Calculated properties

## amorphous multicomponent oxide with In, Ga and Zn cations in a mole ratio of 5:1:3, Ga atom (bonded to 4 O; 2.61 Å from the defect) at an O vacancy holding two H (charge 0; as two H on metals; the missing O was bonded to 3 In and 1 Ga; nearest metals Ga at 1.9 Å, In at 2.3 Å, In at 2.3 Å, In at 2.4 Å and In at 3.5 Å)
DFT (r2SCAN) results
remark: not checked against measurements; a learned potential made the glass; with the core hole its sign may differ
Ga 1s BE shift (initial state only) vs. mean Ga BE of the defect-free film: -0.23 eV
Ga 1s binding energy shift without final-state effects, relative to the same atom in the absence of the defect: 0.05 eV

## normal near-interface Si-Si bond with S introduced at the site in model 3 of the SiO2/Si(001) stack, at a depth of 1.6 Å in the Si from interface 1
HISS results
remark: one site in one model; not checked against measurements
energy gain on capture of a free S atom (positive if bound) without change of the charge state 0: 3.39 eV
binding energy relative to an isolated S atom with the Fermi level at the Si valence band maximum (positive = bound): 3.39 eV
dissociation energy to release a free S atom with the Fermi level at midgap of Si (positive if bound): 3.39 eV
binding energy relative to an isolated S atom with the Fermi level at the Si conduction band minimum (positive = bound): 3.39 eV

## amorphous InGaZnO4 of low density (5.53 g/cm³), O atom (bonded to 1 In, 1 Ga and 2 Zn at 1.85 to 2.28 Å), defect-free, quenched sample 1
HSE06 on r²SCAN geometries results
remark: such values missed their lab check; a learned potential made the glass
¹⁷O quadrupole coupling constant (C_Q): 3.12 MHz

## gas-phase dissociation SiMe2(tBu) → SiMe(tBu) + CH3
CCSD(T)//ωB97X-D3(BJ) results
remark: not checked against measurements
bond dissociation energy at 0 K: 2.70 eV

## Si(110) bearing one H per top Si atom, following adsorption of 3.2 HCl per nm², removal of one surface atom as SiHCl2(g), 1.25 nm² surface cell
r²SCAN+rVV10 results
remark: not checked against measurements; a rebuilt layer, which a real surface needn't reach; an upper bound
energy required for removal at the least strongly held site found, any ligands being taken from the surface: 2.83 eV

## dissociative electron ionisation of isolated RuF(CO) (products: RuF, CO⁺, 2 e⁻)
PBE0-D3(BJ)//ωB97X-D3(BJ) results
remark: not checked against measurements
minimum energy thermochemically required for the reaction at 0 K: 16.16 eV

## hydroxylated monoclinic HfO2(-111), with 2.3 terminal OH, 2.3 bridging OH and 2.3 H2O per nm², reaction O-H* + SiMe3(NMe2) → O-SiMe3* + HNMe2 (first ligand exchange), 1.31 nm² supercell
HSE06-D3(BJ)//r²SCAN+rVV10 results
remark: not checked against measurements
E(pre-reaction complex) − E(surface) − E(gas-phase reactant): -0.92 eV
reaction energy with reactants and products at infinite separation: -0.76 eV
final-state energy with the by-product desorbed, referenced to the isolated reactants (best site found): -1.02 eV

## Pca2₁ Hf0.5Zr0.5O2 with 6.25% Ce on the cation sites, single-domain (001) epitaxial film at 0% in-plane biaxial strain, single Hf15Zr15Ce2O64 SQS, 1 ∥ long axis, 3 ∥ polarization defined relative to the fluorite phase
DFT (PBEsol) results
remark: not checked against measurements
e33: -1.51 C m⁻²
e31: -1.49 C m⁻²
e32: -1.59 C m⁻²
e15: -0.20 C m⁻²
e24: 0.72 C m⁻²

## initially bare TiN(111), ending in Ti, after replacing 6.5 N per nm² by 3 Cl each, removal of one surface atom as TiCl(g), 0.93 nm² surface cell
rev-vdW-DF2//r²SCAN+rVV10 results
remark: not checked against measurements; a rebuilt layer, which a real surface needn't reach; an upper bound; r2SCAN+rVV10's magnetism here may be an artefact; the slab may be too thin
energy required for removal at the least strongly held site found, any ligands being taken from the surface: 5.13 eV

## an isolated pair of neutral Nb and W atoms, lowest electronic state found, head-on collision, by centre-of-mass energy
scalar-relativistic ωB97M-V results
remark: not checked against measurements
internuclear separation at closest approach for E = 300 eV: 0.935 Å
internuclear separation at closest approach for E = 1000 eV: 0.706 Å
internuclear separation at closest approach for E = 3000 eV: 0.520 Å

## formation of Ti* and I* from TiI* on the Si-terminated (021) plane of C49-type TiSi2 (axis convention a < c < b)
harmonic transition-state theory on r²SCAN+rVV10//rev-vdW-DF2 results
remark: the same calculation in rev-vdW-DF2 missed its lab check on barriers; the surface itself rearranges
log10 of the rate constant of the forward reaction in s⁻¹ at 200 °C: 3.2
log10 of the rate constant of the forward reaction in s⁻¹ at 300 °C: 4.8
log10 of the rate constant of the forward reaction in s⁻¹ at 400 °C: 5.9
common logarithm of the rate constant of the back reaction in s⁻¹ per site, at 300 °C and unit coverages: 9.2

## gas-phase reaction Ge(NMe2)4 + H2S → Ge(NMe2)3(SH) + HNMe2
PBE0-D3(BJ) results
remark: not checked against measurements
reaction enthalpy ΔH_r at T = 298 K: -40.3 kJ mol⁻¹
molar reaction entropy Δ_rS_m at 298 K and 1 bar: 46 J/(mol K)

## vacancy-compensated Mg-doped HfO2 in the antipolar Pbca structure, 3.12% Mg on cation sites, 1.56% V_O on O sites, epitaxial constraint: polar phase (111), biaxial strain +1%, orientation of lowest energy for this phase, 1 SQS, Hf31MgO63
r²SCAN+rVV10 results
Bader charge of Mg (average): 1.77 e
Bader charge of Hf (average): 2.73 e
Bader charge of O (average): -1.37 e

## 4H-SiC, V_Si-V_Si pair, both on k sites of Si, spin moment 2 μB in charge state 0 and 3 μB in charge state -1
r²SCAN + one-dimensional multiphonon theory with HSE06 coupling results
remark: the same atoms are lower as another defect; the spin is unsure; may be a broken-symmetry spin state; from an extrapolated curve; other routes probably dominate; such values missed their lab check badly, and real capture can be far faster
hole capture cross-section σ_p at 300 K via direct multiphonon emission, defect charge q = -1 before capture: 3.8e-19 cm²

## isolated GaN(0001) slab of 4 cation planes built from the P6_3mc wurtzite phase, bare, faces named by its polarization as cut
r²SCAN+rVV10 results
remark: not checked against measurements; the film left that phase as it relaxed, and what it became depends on the search
slab energy in excess of the bulk crystal divided by the total area of both surfaces: 2.679 J/m2
relative energy (bulk P63mc wurtzite taken as zero): 734.3 meV per cation
E_vac at the face with positive polarisation charge referenced to E_vac at the face with negative polarisation charge: 0.01 eV

## the gas-phase dissociation GePhCl3 → GeCl3 + Ph
B2GP-PLYP-D3(BJ)//ωB97X-D3(BJ) results
remark: not checked against measurements
bond dissociation energy at 0 K: 3.86 eV

## a-SiO2 slab with 4.1 surface OH per nm², tetrakis(dimethylamido)molybdenum adsorbed, 1.45 nm² supercell
optB88-vdW//r²SCAN+rVV10 results
remark: not checked against measurements; one patch of a glass that a learned potential made; the slab has a lower form
energy of molecular adsorption, with negative values meaning bound: -1.58 eV

## isolated neutral O–In diatomic system, lowest electronic state found, relative to the separated-atom limit
scalar-relativistic LDA results
remark: not checked against measurements
two-body interaction energy at 0.5 Å separation: 794.3 eV
two-body interaction energy at 0.6 Å separation: 438.8 eV
two-body interaction energy at 0.7 Å separation: 253.3 eV
two-body interaction energy at 0.8 Å separation: 151.8 eV
two-body interaction energy at 0.9 Å separation: 93.04 eV
two-body interaction energy at 1 Å separation: 57.19 eV

## the reaction HCOOH* → HCOO* + H* on Rh(111) precovered with 1.9 (Cp) per nm², 1.57 nm² cell
r²SCAN+rVV10//rev-vdW-DF2 results
remark: not checked against measurements; an adsorbed state may be short-lived; the slab's lower magnetic state isn't used
reaction energy at infinite separation of the adsorbed species: -0.97 eV

## Pca2₁ HfO2 with 6.25% Si on the cation sites, (001) film, -3% biaxial strain, one Hf30Si2O64 SQS
HSE06 on r²SCAN+rVV10 geometries results
remark: not checked against measurements
theoretical energy gap (counting any defect levels): 5.9 eV

## HfZrO4 [Pc], vacancy of Zr next to interstitial H, polar orthorhombic phase, Hf and Zr in alternate (001) planes, charge -3, C1 symmetry
RPBE at r²SCAN's lattice results
H–O bond length at the defect: 0.972 Å
d(H···O) from the defect H to the closest acceptor it faces: 2.361 Å

## gaseous Nb(NtBu)Cl3⁺, doublet, cation of: (tert-butylimido)trichloroniobium
ωB97X-D3(BJ) results
Nb–N separation: 1.825 Å
length of the shortest bond between central Nb and ligand Cl: 2.214 Å
longest center-to-ligand Nb–Cl distance: 2.225 Å
narrowest Cl–Nb–Cl angle: 109 degrees
largest chlorine–niobium–chlorine bond angle: 115 degrees
smallest angle between Nb–Cl and Nb–N bonds at the same Nb atom: 106 degrees

## β-Si3N4, O_i-H_i pair, charge 0, spin 1/2, about C1 symmetry, nucleus: Si with 4 N at 1.71 to 1.75 Å, 2.94 Å from the atom with the most spin
DD-PBE0 on HSE06 geometries results
remark: this charge is never the stable one; the isotropic part lacks core polarization
A_iso(²⁹Si): 9.20 MHz
²⁹Si anisotropic hyperfine parameter b (with A∥ = a + 2b): -0.79 MHz

## the gas-phase dissociation CF3COMe → CF3CO + CH3, parent molecule: 1,1,1-trifluoroacetone
r²SCAN-D4//ωB97X-D3(BJ) results
remark: not checked against measurements
bond dissociation energy at 0 K: 3.54 eV

## clean (010)-oriented NiSi surface (Pnma convention, b shorter than a and c), surface Si atom (bonded to 4 Ni and Si, and to O of the adsorbate; 0.2 Å above the adsorbate-free surface's top heavy atom; one of 2 alike) beside reacted H2O2 (split into 2 × OH (on Si)), adsorption density 0.89 nm⁻²
r²SCAN ΔSCF on r²SCAN+rVV10 geometries results
remark: its lab check passed, but had no case like this; the thin slab distorts; the surface is metastable, as it has a lower form; other products may be lower
Si 2p3/2 BE (vs. E_F, one-point calibration to experiment): 99.78 eV
Si 2p3/2 CLS relative to the substrate component: 0.21 eV
initial-state part of BE(Si 2p3/2) − BE(substrate Si 2p3/2): -0.08 eV
final-state (screening) contribution to the Si 2p3/2 binding energy shift from the substrate line: 0.29 eV

## CCHCHCC* on Ru(10-11)
rev-vdW-DF2 results
adsorbate net charge from Bader charge analysis: -1.08 e
Δφ on adsorption at 0.93 nm² per adsorbate: -0.50 eV
ω_max of the adsorbate (harmonic): 3086 1/cm

## aqueous-phase rupture of the Ti–O linkage in Ti(OH)3-OTi(OH)3, a cluster mimicking TiO2, by a pair of HF molecules, 3 extra explicit H2O, [preassociated etchant] = 1 M, via initial coordination of the entering group to the metal
ωB97M-V/SMD//B3LYP-D4 results
remark: this method missed its lab check; the metal has fewer neighbors than in many solids, so may react far more easily than its film; the metal may hold too few waters; ωB97M-V's barriers on metals are below measured ones; forms with a further bridge, which can be much lower, were left out
electronic part (gas phase) of the Gibbs activation barrier at 25 °C: 109.6 kJ mol⁻¹
contribution of implicit solvation to the free energy of activation at 25 °C: -67.6 kJ mol⁻¹
contribution of the zero-point energy change to the free energy of activation at 25 °C: -6.9 kJ mol⁻¹
thermal contribution to the activation enthalpy (excluding zero-point energy) at 25 °C: -2.8 kJ mol⁻¹
entropy correction (-TΔS) to the Gibbs activation energy at 25 °C: 4.7 kJ mol⁻¹

## amorphous In-Ga-Zn oxide (In:Ga:Zn = 1:1:2), Zn atom (neighbours O at 1.92, 2.12 and 2.13 Å; H at 1.72 Å; nearest metal Zn at 2.97 Å; 1.72 Å from the defect) at an O vacancy holding one H (charge -1; as H on metal; the missing O was bonded to 2 In and 2 Zn; nearest metals In at 1.7 Å, Zn at 1.9 Å, Zn at 2.0 Å, Zn at 2.6 Å and Zn at 3.3 Å)
LAK on r²SCAN geometries results
remark: such values missed their lab check; a learned potential made the glass; it may ionize in a larger cell; metals trap two of the electrons, and in HSE06 such forms are almost never as stable as charge +1; includes a lasting rearrangement of the glass
⁶⁷Zn C_Q: -24.0 MHz
electric field gradient asymmetry parameter: 0.26

## gaseous TaBr2, name: tantalum dibromide
B2GP-PLYP-D3(BJ)//ωB97X-D3(BJ) results
remark: not checked against measurements; a ground state's spin is unsure
VIE: 7.78 eV
AIE: 7.50 eV
VEA: 1.58 eV
electron affinity E(optimized neutral) − E(optimized anion): 1.73 eV
anion VDE: 1.78 eV

## amorphous In-Zn oxide (In:Zn = 1:2), O atom (bonded to 2 In and 1 Zn; 3.07 Å from the defect) at an O vacancy (charge 0; the missing O was bonded to 3 In and 1 Zn; nearest metals In at 1.2 Å, Zn at 2.1 Å, In at 2.3 Å, In at 3.1 Å and In at 3.2 Å)
HSE06 on r²SCAN geometries results
remark: such values missed their lab check; a learned potential made the glass; the structure isn't a minimum in HSE06
¹⁷O quadrupole coupling constant (C_Q): -3.66 MHz

## rutile-type TiO2–SnO2 superlattice with (110) interfaces, bilayer period of 3 + 1 cation planes, mechanically free, symmetry P1
DFT-LDA results
remark: not checked against measurements; the rutile cell can't hold a distortion that may lower it
theoretical energy gap: 2.0 eV

## gas-phase reaction LaCp2(NEt2) → LaCp2 + NEt2
a collision-limit estimate on CCSD(T)//PBE0-D3(BJ) results
remark: not checked against measurements; a large T1 diagnostic
log10(k∞,max/s⁻¹) at 200 °C: -19.7
log10(k∞,max/s⁻¹) at 300 °C: -12.9
log10(k∞,max/s⁻¹) at 400 °C: -8.1